CH3CHI adsorbed on the Rh(111) surface precovered with 3.0 × 10^14 CH2CHCH2/cm², 1.01 nm² cell
functional: rev-vdW-DF2
remark: the layer rearranges into a higher form than its reference, and a lower one may exist; an adsorbed state may be short-lived
net atoms-in-molecules (AIM) charge of the adsorbate: -0.01 e
work function change upon adsorption, ΔΦ: -0.22 eV
harmonic ν_max of the adsorbate: 2986 cm⁻¹

gaseous In(SH)2, name: bis(sulfanyl)indium
functional: G0W0@ωB97X-D3(BJ)//ωB97X-D3(BJ)
remark: not checked against measurements
ionization energy of occupied level 7, counted from the highest, degenerate levels grouped: 12.9 eV
ionization energy of occupied level 8, counted from the highest, degenerate levels grouped: 13.6 eV
ionization energy of occupied level 9, counted from the highest, degenerate levels grouped: 14.5 eV
ionization energy of occupied level 10, counted from the highest, degenerate levels grouped: 21.8 eV
ionization energy of occupied level 11, counted from the highest, degenerate levels grouped: 22.1 eV
ionization energy of occupied level 12, counted from the highest, degenerate levels grouped: 25.0 eV

tetragonal GeO2, Os replacing Ge (Os_Ge), charge +1, spin 3/2, about D2h symmetry, nucleus: Os with 6 O at 1.93 to 1.94 Å, part of the defect and with the most spin
functional: DD-PBE0 on HSE06 geometries
remark: transition-metal guests' couplings missed their lab check; the ground state is unsure; the orbital term is left out, and may be large; the isotropic part lacks core polarization
dipolar hyperfine coupling constant T of ¹⁸⁹Os (A_∥ = A_iso + 2T): 3.09 MHz

AlN(10-10) with 1 ML NH2 atop surface Al and 1 ML H atop surface N (one per site), band of the antisymmetric N-H stretch of hydrogen-bonded NH2 bonded to Al and Hf (one mode per cell) at the reacting site after the step N-H* + N-Hf(NH2)3* → (N)2Hf(NH2)2* + NH3 (earlier: HfCl4 binds at N-H and loses Cl as HCl, then NH3 replaces the grafted group's Cl with NH2, releasing HCl (three times)), 0.9 nm² cell
functional: r2SCAN+rVV10
remark: the product may have lower forms
⟨d⟩ of the stretching bonds: 1.025 Å
Cartesian force constant of the bonded pair projected onto the bond axis: 36.9 eV/Å²
H···N hydrogen-bond length: 2.20 Å

monoclinic HfO2, complex of Sr replacing Hf and Li in an interstitial position (Sr_Hf–Li_i), charge 0, spin 1/2, about C1 symmetry, nucleus: O with 1 Li at 2.01 Å, 2 Hf at 2.02 to 2.10 Å, 1 O at 2.11 Å and 1 Sr at 2.46 Å, 2.11 Å from the atom with the most spin
functional: PBEsol on HSE06 geometries
remark: this charge is never the stable one
isotropic hyperfine parameter a for ¹⁷O: -39.8 MHz
¹⁷O dipolar hyperfine coupling T (A∥ = a_iso + 2T): -63.5 MHz
C_Q(¹⁷O): -5.56 MHz
net spin within the atom's Voronoi cell: 0.399 electrons

tetragonal perovskite BaTiO3, Ir replacing Ba (Ir_Ba)
functional: HSE
remark: the perfect host is probably unstable at 0 K; a charge may not be stable
emission bandwidth at 300 K for electron capture by a center of charge +2: 0.65 eV

cubic SrTiO3 (Pm-3m) with Cl on 2.08% of the O sites (1.0×10²¹ cm⁻³), periodic array of neutral dopants, at the undoped r2SCAN lattice, no spin-orbit coupling
functional: HSE06 on r2SCAN geometries
remark: not checked against measurements; forms that distort the whole host were lower
rms electron–impurity matrix element times supercell volume at momentum transfer 0.80 Å⁻¹, 0.09 eV from the band edge: 13 eV Å³

gaseous Ni(PF3)3, name: tris(trifluorophosphine)nickel
functional: G0W0@ωB97X-D3(BJ)//ωB97X-D3(BJ)
remark: not checked against measurements
ionization energy of occupied level 1, counted from the highest, degenerate levels grouped: 8.7 eV
ionization energy of occupied level 2, counted from the highest, degenerate levels grouped: 8.9 eV
ionization energy of occupied level 3, counted from the highest, degenerate levels grouped: 9.1 eV
ionization energy of occupied level 4, counted from the highest, degenerate levels grouped: 12.9 eV
ionization energy of occupied level 5, counted from the highest, degenerate levels grouped: 14.5 eV
ionization energy of occupied level 6, counted from the highest, degenerate levels grouped: 16.0 eV

gas-phase dissociative ionization e⁻ + LaCp2(SiH3) → LaCp2⁺ + SiH3 + 2 e⁻
functional: B2GP-PLYP-D3(BJ)//ωB97X-D3(BJ)
remark: not checked against measurements
thermodynamic threshold (T = 0 K): 7.23 eV

NH2/NH-terminated β-Si3N4(0001) (6.0 NH2 nm⁻², 6.0 NH nm⁻²), band of the N-H stretch of hydrogen-bonded NH bonded to two Si (one mode per cell) at the reacting site after the step N-H* + B2H6 → N-B2H5* + H2, 1.5 nm² cell
functional: GGA-PBEsol
remark: not checked against measurements; the product may have lower forms
per-cell infrared absorption intensity for light polarized normal to the surface: 32 km/mol

tetragonal SrTiO3, complex of an O vacancy and H in an interstitial position (V_O–H_i), charge +1, on the O site with 2 Ti at 1.96 Å and 4 Sr at 2.67 to 2.85 Å
functional: r²SCAN
remark: such values missed their lab check, which had only other elements; the H fills the vacancy
initial-state Ti 2p core-level shift (CLS) in binding energy vs. pristine bulk, mean over 2 atoms 2.0 Å from the defect centre: -0.21 eV
initial-state Sr 3d core-level shift (CLS) in binding energy vs. pristine bulk, mean over 2 atoms 2.7 Å from the defect centre: -0.03 eV
initial-state Sr 3d core-level shift (CLS) in binding energy vs. pristine bulk, mean over 2 atoms 2.9 Å from the defect centre: -0.07 eV
initial-state Sr 3d core-level shift ΔE_B with respect to the perfect crystal for the atom at 4.8 Å from the defect centre: 0.08 eV

non-crystalline In-Zn oxide of metal composition In:Zn = 2:1, O atom (bonded to 4 In; 3.70 Å from the defect) at an O vacancy holding one H (charge +1; as H on metal; the missing O was bonded to 3 In and 1 Zn; nearest metals In at 2.3 Å, In at 2.4 Å, In at 2.4 Å, Zn at 2.7 Å and In at 2.9 Å)
functional: LAK on r2SCAN geometries
remark: such values missed their lab check; a learned potential made the glass; the structure isn't a minimum in HSE06; includes a lasting rearrangement of the glass
nuclear quadrupole coupling constant C_Q of ¹⁷O: 1.84 MHz